First-principles data

* C16H11IO (P1), at 1 GPa: DD-PBE0 calculated bandgap 3.63 eV
* Mn$_{2}$Co$_{3}$Ga (P-3m1): SOGGA calculated bandgap 0.00 eV